Task: estimate the DFT (r2SCAN) result for AlMnRuZr (F4̄3m, cubic) (-1.6% uniaxial strain parallel to [001]).
Answer: net spin moment 0.8 μB/atom

In experiments on unstrained Ni (Fm-3m), the saturation moment per atom is 0.62 μB (0 K).
Q: What does PBEsol+SOC give for γ-nickel (under biaxial strain of +1.5% in the (110) plane, other dimensions fixed)?
A: The net spin moment is 0.6 μB/atom.

Task: estimate the HSE03 result for Ni₄PdCoFe₂ (P4/mmm, tetragonal).
Answer: net spin moment 1.5 μB/atom

Task: estimate the PBEsol+SOC result for CuLaSb₂O₇Cl (P4/mmm, tetragonal).
Answer: net spin moment 0.1 μB/atom

Q: What does DFT (PBEsol) give for K2MnCl4Br2 (I4/mmm) (+2.4% uniaxial strain along [001])?
A: The net spin moment is 0.3 μB/atom.

Q: What does DFT (r2SCAN) give for Ni₃PtCo₂Fe₄ (Amm2, orthorhombic)?
A: The net spin moment is 1.8 μB/atom.

Task: estimate the DFT-LDA result for Ni₄Pd₂FeMn (P4/mmm, tetragonal).
Answer: net spin moment 1.2 μB/atom

Q: What does hybrid DFT (HSE06) give for Al₃Co₄Ni₂ (P3̄m1, trigonal)?
A: The net spin moment is 0.8 μB/atom.

Task: estimate the SCAN+rVV10 result for Co2Cu7 (P-31m) (on the lattice of Co2Pt7).
Answer: net spin moment 0.4 μB/atom

Task: estimate the rSCAN result for GaCu₂Mn (Fm3̄m, cubic) (relaxed from I4/mmm).
Answer: net spin moment 1.0 μB/atom

Task: estimate the DFT (PBEsol) result for Ti₂MoNbO₈ (C222, orthorhombic) (under biaxial strain of -4.5% in the (001) plane, other dimensions fixed).
Answer: net spin moment 0.1 μB/atom

Task: estimate the v2-sregTM result for dimanganese trisulfide (R3̄c, rhombohedral).
Answer: net spin moment 0.0 μB/atom